{"formula": "RbMg4Sb3", "sg": "#123", "case": "pressure: 2 GPa", "xc": "r2SCAN meta-GGA", "volume [Å³/atom]": 29.2}
{"formula": "AuAgSn", "sg": "F-43m", "xc": "DFT (PBEsol)", "remark": "without LO-TO splitting", "highest zone-center phonon [cm-1]": 142}
{"formula": "TaCu3Al2", "sg": "#123", "xc": "DFT (PBEsol)", "remark": "without LO-TO splitting", "highest zone-center phonon [cm-1]": 310}
{"formula": "magnesium metasilicate (MgSiO3)", "sg": "#155", "case": "pressure: 2 GPa", "xc": "PET-OMAD-S (machine-learned potential)", "mean lattice thermal conductivity at 300 K [W/(m K)]": 17.46, "lattice thermal conductivity across the c axis at 300 K [W/(m K)]": 15.07, "lattice thermal conductivity along the c axis at 300 K [W/(m K)]": 22.24, "mean lattice thermal conductivity at 300 K with a single isotope of each element [W/(m K)]": 17.67, "experiment": "MgSiO3 (enstatite, Pbca) at ambient pressure: thermal conductivity = 4.34 W/(m K) (293 K)"}
{"formula": "CaRh2GaSi", "sg": "#107", "xc": "PET-OMat-S (machine-learned potential)", "elastic constant C44 [GPa]": 49.72, "Poisson's ratio (Hill average)": 0.281, "longitudinal speed of sound in a polycrystal [km/s]": 5.103, "transverse speed of sound in a polycrystal [km/s]": 2.819, "elastic Debye temperature [K]": 358.1}
{"formula": "Au3AsTe4", "sg": "I-42m", "case": "+1.5% biaxial strain in the (001) plane", "xc": "r²SCAN+D4", "density of states within about 0.2 eV of the Fermi level [states/eV per atom]": 0.403, "energy relative to the unstrained cell [meV/atom]": 1.537, "mean in-plane stress, positive in tension [GPa]": 0.524}
{"formula": "LaSc2In2N5", "sg": "#44", "xc": "HISS+SOC", "calculated band gap [eV]": 2.29}
{"formula": "trichromium silicide (Cr3Si)", "sg": "#225", "case": "-0.8% uniaxial deformation along [001]", "xc": "r²SCAN-L", "remark": "doubtful", "density of states within about 0.2 eV of the Fermi level [states/eV per atom]": 0.493, "mean Fermi velocity [10⁵ m/s]": 2.814, "spin polarisation near the Fermi level [%]": -82.04, "largest spin moment on one atom [μB]": 1.627, "energy relative to the unstrained cell [meV/atom]": 0.355, "uniaxial stress, positive in tension [GPa]": -2.102}
{"formula": "Be2SSe", "sg": "#115", "case": "+1.6% uniaxial deformation along [110]", "xc": "r2SCAN meta-GGA", "calculated smallest direct gap [eV]": 3.153}
{"formula": "Hf3S3SeTe2", "sg": "P31m", "xc": "rVV10", "elastic constant C33 [GPa]": 38.93, "elastic constant C44 [GPa]": 9.61, "Poisson's ratio (Hill average)": 0.239}
{"formula": "NbRu2Pt", "sg": "C2/m", "xc": "WC", "volume [Å³/atom]": 14.7}
{"formula": "Sn2GeSi5", "sg": "#25", "xc": "GFN1-xTB (tight binding)", "shear modulus (Hill average) [GPa]": 33.19, "Young's modulus (Hill average) [GPa]": 87.49, "Poisson's ratio (Hill average)": 0.318, "Vickers hardness (empirical estimate) [GPa]": 5.011, "longitudinal speed of sound in a polycrystal [km/s]": 5.698, "transverse speed of sound in a polycrystal [km/s]": 2.943}
{"formula": "NaIO3", "sg": "Pmn21", "xc": "HSE06 hybrid DFT", "calculated smallest direct gap [eV]": 3.177, "median energy of the optical transitions [eV]": 7.186}
{"formula": "Cd4SSeTe2", "sg": "#25", "xc": "DFT (PBEsol)", "formation energy [eV/atom]": -0.36}
{"formula": "Hf2NbV5S12", "sg": "P1", "case": "+3.6% biaxial strain in the (001) plane, other dimensions held", "xc": "DFT (PBEsol)", "lowest optical phonon at the zone centre (negative if imaginary) [cm⁻¹]": 60.39}
{"formula": "BaSrSi", "sg": "#216", "xc": "DFT (PBEsol)", "volume [Å³/atom]": 38.3}